Simulation summary

| Crystal | Symmetry | Case | Theory | Remark | Result | lab value |
|---|---|---|---|---|---|---|
| Ge3C | C2/m | -1% biaxial strain in the (010) plane | SevenNet-0 (machine-learned potential) | - | volume 17.2 Å^3/atom | - |
| orthorhombic NbTi$_3$O$_8$ | Immm | (001) in-plane biaxial strain of -0.5% | PET-OMat-S (machine-learned potential) | - | E$_{strain}$ 0.887 meV/atom; mean biaxial stress (tension positive) -2.665 GPa | - |
| orthorhombic PbCdTe$_2$ | Pmn2$_1$ | - | PET-MAD-S 1.6 (machine-learned potential) | - | volume 32.7 Å^3/atom | - |
| orthorhombic Y$_2$ScInN$_4$ | Cmme | - | r²SCAN | - | relative energy vs. I$\bar{4}$m2 ordering -2.348 meV/atom | - |
| hexagonal WO3 | P6/mmm | - | HSE06@PBE | - | theoretical direct gap E$_g$,dir 2.964 eV | WO3 (P21/c): smallest direct gap 3.5 eV (direct optical gap, photoelectrochemical) |
| ZrSiO4 | I41/a | on the lattice of ZrGeO4 | GGA-PBEsol | - | nearest-neighbor distance averaged over all atoms 1.770 Å; mean distance d$_{avg}$ of the 4 nearest atoms from the Si site 1.685 Å | - |
| W2GeSi3 | Amm2 | -3% biaxial strain in the (100) plane | r²SCAN | doubtful | near-Fermi-level density of states (DOS, window half-width ≈ 0.2 eV) 0.073 states/eV per atom | - |
| rock-salt lead selenide | Fm$\bar{3}$m | rock-salt (B1) input geometry | rVV10 | - | energy relative to the Cmcm phase -52.39 meV/atom | - |
| orthorhombic ZrRuSi$_2$ | Pmn2$_1$ | - | PET-OMat-S (machine-learned potential) | - | heat of formation -0.69 eV/atom | - |
| monoclinic Cd$_2$Mn$_3$O$_8$ | C2/m | (010) in-plane biaxial strain of +3% | DFT-LDA | - | total magnetic moment per atom 0.69 Bohr magnetons per atom | - |
| rhombohedral MgAg | R$\bar{3}$m | - | PBEsol+SOC | doubtful | mean carrier speed at the Fermi energy 10.66 10⁵ m/s | - |
| Ca6MgTl | R-3m | +3% biaxial strain in the (0001) plane | r²SCAN | - | near-Fermi-level density of states (DOS, window half-width ≈ 0.2 eV) 0.683 states/eV per atom; E$_{strain}$ 9.813 meV/atom; mean biaxial stress (tension positive) 1.519 GPa | - |
| monoclinic InGa$_7$P$_5$As$_3$ | Cm | - | vdW-DF-C09 | - | volume 22.3 Å^3/atom | - |
| hexagonal Tm$_2$Fe$_{12}$P$_7$ | P$\bar{6}$ | - | GGA-PBE | - | heat of formation -0.74 eV/atom | - |
| MgCuO2 | R-3m | - | PBE+D3(BJ) | - | theoretical band-gap energy 0.00 eV | - |
| orthorhombic W$_2$Ag | Fmmm | -0.75% axial strain in the [100] direction | PBE+SOC | - | near-Fermi-level density of states (DOS, window half-width ≈ 0.2 eV) 0.684 states/eV per atom; mean carrier speed at the Fermi energy 4.678 10⁵ m/s | - |
| monoclinic HfPtS$_4$ | P2/m | (100) in-plane biaxial strain of -3.6% | PBE+D3(BJ) | doubtful | average high-frequency dielectric constant 13.53; long-wavelength refractive index n$_∞$ averaged over polarisation directions 3.678 | - |
| wurtzite aluminum arsenide | P6$_3$mc | - | GW (G0W0 from PBE) | - | theoretical direct gap E$_g$,dir 2.595 eV | AlAs (F-43m): smallest direct gap 3.1 eV |
| hcp gold | - | (11$\bar{2}$0) in-plane biaxial strain of -1.6% | GGA-PBE | without LO-TO splitting | maximum zone-center phonon frequency (no LO-TO splitting) 140 1/cm | - |
| SrAl2SnO6 | R32 | at 7.5 GPa | PBE0@PBE | - | theoretical direct gap E$_g$,dir 2.993 eV | - |
| monoclinic aluminum chloride | C2/m | (001) in-plane biaxial strain of +2.4% | r²SCAN+D3(BJ)-ATM | - | hole eff. mass (directional harmonic avg.) 1.678 m_e; E$_{strain}$ 7.915 meV/atom; mean biaxial stress (tension positive) 2.271 GPa | - |
| KLaSn2O6 | P4/mmm | - | DFT-LDA | doubtful | hole eff. mass (directional harmonic avg.) 2.016 m_e | - |
| GeSi2 | C2/m | - | GGA-PBE | - | volume 21.4 Å^3/atom | - |
| SnGe2C3 | Cm | - | GGA-PBEsol | - | theoretical density 6.292 g/cm3; nearest-neighbor distance averaged over all atoms 2.002 Å; lattice parameter along the a axis 5.787 Å; unit-cell parameter b 10.03 Å; unit-cell parameter c 5.788 Å; β (conventional cell) 109.4 degrees | - |
| cubic cadmium oxide | Fm$\bar{3}$m | - | optB88-vdW | - | bulk modulus B$_0$ 130 GPa | bulk modulus 140 GPa |
| orthorhombic CdPbSSe | Pmm2 | - | DFT-LDA | without LO-TO splitting | maximum zone-center phonon frequency (no LO-TO splitting) 244 1/cm | - |
| monoclinic silica | C2 | - | revPBE | - | conduction-band effective mass 1.62 m_e | SiO2 (amorphous): electron mass 0.5 m_e (film, tunnelling effective mass, thermally grown thin oxide, Fowler-Nordheim tunnelling) |
| Ag2Cu2Al | R3m | +3.6% uniaxial strain along [0001], other dimensions held | GGA-PBEsol | doubtful | uniaxial stress (tension positive) 6.493 GPa | - |
| zinc-blende beryllium sulfide | - | -3% axial strain in the [001] direction | r²SCAN | - | lowest zone-centre optic mode frequency (negative when imaginary) 572.0 1/cm; average high-frequency dielectric constant 4.966; long-wavelength refractive index n$_∞$ averaged over polarisation directions 2.228; refractive index difference n$_e$ − n$_o$ -0.025 | - |
| Co2ZnO3 | C2/m | no spin | r²SCAN | - | near-Fermi-level density of states (DOS, window half-width ≈ 0.4 eV) 0.674 states/eV per atom | - |
| In2B3Al3N8 | Pm | - | GGA-PBE | - | mean distance d$_{avg}$ of the 4 nearest atoms from the B site 1.705 Å | - |
| 2H-SiC | P63mc | started as wurtzite | HSE06@PBE | - | theoretical band-gap energy 3.22 eV | band gap 3.3 eV (2H) |